First-principles data

Q: What does HSE06 give for Co on Ga's site in InGaZnO4 (P2/m) (Ga and Zn ordered in rows, charge -1, spin 3/2, about Cs symmetry, nucleus: Zn with 4 O at 1.94 to 2.01 Å, 3.31 Å from the atom with the most spin, mean of 2 alike) (remark: the isotropic part lacks core polarization)?
A: The ⁶⁷Zn A-tensor principal value closest to zero is 0.51 MHz, the ⁶⁷Zn principal hyperfine coupling constant (intermediate in magnitude) is 0.78 MHz and the ⁶⁷Zn HFC tensor eigenvalue of greatest magnitude is 1.05 MHz.

Q: What does HSE06 give for the complex formed by a zinc-on-aluminum substitution and a magnesium-on-aluminum substitution (ZnAl–MgAl) in aluminum nitride (AlN) (charge 0, spin 1, about Cs symmetry, nucleus: Zn with 4 N at 1.93 to 2.13 Å, part of the defect, 2.06 Å from the atom with the most spin) (remark: the isotropic part lacks core polarization)?
A: The ⁶⁷Zn A-tensor principal value closest to zero is -54.1 MHz, the ⁶⁷Zn principal hyperfine coupling constant (intermediate in magnitude) is -62.5 MHz and the ⁶⁷Zn HFC tensor eigenvalue of greatest magnitude is -68.6 MHz.

Task: estimate the HSE06 result for the complex formed by an oxygen vacancy defect and a silver-on-zinc substitution (VO–AgZn) in zinc oxide (ZnO) (charge 0, spin 1/2, about Cs symmetry, nucleus: Zn with 3 O at 1.93 to 1.94 Å, 2.79 Å from the atom with the most spin) (remark: this charge is never the stable one; the isotropic part lacks core polarization).
Answer: ⁶⁷Zn A-tensor principal value closest to zero 41.8 MHz, ⁶⁷Zn principal hyperfine coupling constant (intermediate in magnitude) 42.2 MHz and ⁶⁷Zn HFC tensor eigenvalue of greatest magnitude 60.0 MHz

Q: What does HSE06 give for N on O's site next to Zn on Ga's site in β-Ga2O3 (C2/m) (charge +3, spin 1/2, on the Ga site with 4 O at a mean 1.84 Å and the O site with 3 Ga at a mean 1.91 Å, about Cs symmetry, nucleus: Zn with 3 O at 1.85 to 1.92 Å, part of the defect, 2.35 Å from the atom with the most spin) (remark: the isotropic part lacks core polarization)?
A: The ⁶⁷Zn A-tensor principal value closest to zero is -1.50 MHz, the ⁶⁷Zn principal hyperfine coupling constant (intermediate in magnitude) is -8.87 MHz and the ⁶⁷Zn HFC tensor eigenvalue of greatest magnitude is -10.5 MHz.